First-principles data

| formula | space group | case | theory | mean distance to the nearest neighbour [Å] | shortest distance from Ba to its first shell of neighbours [Å] | longest distance from Ba to its first shell of neighbours [Å] |
|---|---|---|---|---|---|---|
| barium strontium hafnium oxide BaSrHf2O6 | P4/mmm | (001)-plane biaxial strain: +1.5%, cell clamped out of plane | GGA-PBEsol | 2.242 | 2.958 | 2.967 |